First-principles data

Na$_2$CaSnSTe$_3$ (Cm, No. 8) | r2SCAN | lattice parameter a 9.177 Å | length of lattice vector b 9.556 Å | lattice parameter c 8.020 Å | D$_{calc}$ 3.447 g/cm³ | ⟨d$_{NN}$⟩ 2.665 Å | lattice angle β of the conventional cell 121.9 degrees
monoclinic Cu$_2$SiS$_3$, +2.4% uniaxial strain along [001] | r2SCAN | lattice parameter a 6.317 Å | length of lattice vector b 11.01 Å | lattice parameter c 6.440 Å | D$_{calc}$ 3.954 g/cm³ | ⟨d$_{NN}$⟩ 2.181 Å | minimum first-shell coordination distance d$_{min}$ of S 2.100 Å [lab value: Cu2SiS3 (low-temperature form, Cc): a = 5.29, c = 10.156 Å (298 K, on the paper's own axes); unstrained Cu2SiS3 (low-temperature, Cc): density = 3.63 g/cm³]
AuGeAs$_2$ (C2/m, No. 12) | PBEsol | lattice parameter a 11.21 Å | length of lattice vector b 3.693 Å | lattice parameter c 4.000 Å | D$_{calc}$ 8.912 g/cm³ | ⟨d$_{NN}$⟩ 2.556 Å | lattice angle β of the conventional cell 109.3 degrees
BaWSe4 (I41/amd), +1% biaxial strain in the (001) plane | r2SCAN | lattice parameter a 10.43 Å | lattice parameter c 8.204 Å | D$_{calc}$ 4.746 g/cm³ | ⟨d$_{NN}$⟩ 2.481 Å | minimum first-shell coordination distance d$_{min}$ of Ba 3.318 Å | d$_{max}$ from Ba to its first coordination shell 3.412 Å
TiVCSi (P-3m1) | r2SCAN | lattice parameter a 2.995 Å | lattice parameter c 12.36 Å | D$_{calc}$ 4.804 g/cm³ | ⟨d$_{NN}$⟩ 2.190 Å
Mg$_2$Cd$_2$SeS$_3$ (P1, No. 1) | r2SCAN | lattice parameter a 3.934 Å | length of lattice vector b 6.589 Å | lattice parameter c 7.463 Å | D$_{calc}$ 3.889 g/cm³ | ⟨d$_{NN}$⟩ 2.495 Å
Fe$_2$NiZnN (P4/mmm, No. 123) | r2SCAN | lattice parameter a 3.766 Å | lattice parameter c 3.811 Å | D$_{calc}$ 7.673 g/cm³ | ⟨d$_{NN}$⟩ 2.044 Å | avg. distance from Fe to its 2 NNs 1.883 Å
BeHg$_3$S$_2$Se$_2$ (Fmm2, No. 42) | HSE06 | lattice parameter a 8.142 Å | length of lattice vector b 8.238 Å | lattice parameter c 11.44 Å | D$_{calc}$ 7.210 g/cm³ | ⟨d$_{NN}$⟩ 2.323 Å | minimum first-shell coordination distance d$_{min}$ of Be 2.105 Å
Ca$_2$Au$_2$PSb (P3m1, No. 156), at 4 GPa | r2SCAN | lattice parameter a 4.430 Å | lattice parameter c 7.688 Å | D$_{calc}$ 7.966 g/cm³ | ⟨d$_{NN}$⟩ 2.747 Å | minimum first-shell coordination distance d$_{min}$ of P 2.567 Å | d$_{max}$ from P to its first coordination shell 2.567 Å
Pd4InGaAl4 (C2/m), -3% uniaxial strain along [001] | r2SCAN | lattice parameter a 12.69 Å | length of lattice vector b 4.348 Å | lattice parameter c 7.272 Å | D$_{calc}$ 7.217 g/cm³ | ⟨d$_{NN}$⟩ 2.515 Å | minimum first-shell coordination distance d$_{min}$ of Ga 2.508 Å
GaAl$_2$P$_2$As (Imm2, No. 44) | r2SCAN | lattice parameter a 3.917 Å | length of lattice vector b 3.917 Å | lattice parameter c 16.57 Å | D$_{calc}$ 3.402 g/cm³ | ⟨d$_{NN}$⟩ 2.387 Å
CoSiP$_2$ (C2, No. 5) | r2SCAN | lattice parameter a 4.969 Å | length of lattice vector b 4.974 Å | lattice parameter c 5.321 Å | D$_{calc}$ 3.762 g/cm³ | ⟨d$_{NN}$⟩ 2.179 Å | avg. distance from Co to its 4 NNs 2.153 Å